crystal; case; method; remark; result
diamond (carbon); substitutional Te, charge state -1, 1 unpaired electron, off-center Te, free-carrier scattering neglected, defect concentration 1×10²⁰ cm⁻³; HSE06 (partly with r2SCAN force constants) + T-matrix and Boltzmann transport; "the same calculation in r2SCAN missed its lab check on dopants that give free carriers; leaves out scattering by the defect's spin or reorientation; from a small supercell, whose images affect the defect strongly"; "mean phonon-defect scattering rate from the mass change alone (4 THz) 7.1 ns⁻¹; mean phonon-defect scattering rate from the mass change alone (6 THz) 140 ns⁻¹; mean phonon-defect scattering rate from the mass change alone (8 THz) 890 ns⁻¹; mean phonon-defect scattering rate from the mass change alone (12 THz) 100 ns⁻¹; mean phonon-defect scattering rate from the mass change alone (16 THz) 60 ns⁻¹; mean phonon-defect scattering rate from the mass change alone (24 THz) 75 ns⁻¹"
4H-silicon carbide; Fe atom occupying a C lattice site, 4H, C k site, charge state +2, 2 unpaired electrons, off-site Fe, free-carrier scattering neglected, defect concentration 1×10²⁰ cm⁻³; HSE06 (partly with r2SCAN force constants) + T-matrix and Boltzmann transport; "the same calculation in r2SCAN missed its lab check on dopants that give free carriers; leaves out scattering by the defect's spin or reorientation; from a small supercell, whose images affect the defect strongly"; "mean phonon-defect scattering rate from the mass change alone (2 THz) 0.19 ns⁻¹; mean phonon-defect scattering rate from the mass change alone (3 THz) 1.1 ns⁻¹; mean phonon-defect scattering rate from the mass change alone (4 THz) 4.7 ns⁻¹; mean phonon-defect scattering rate from the mass change alone (6 THz) 61 ns⁻¹; mean phonon-defect scattering rate from the mass change alone (8 THz) 120 ns⁻¹; mean phonon-defect scattering rate from the mass change alone (12 THz) 49 ns⁻¹"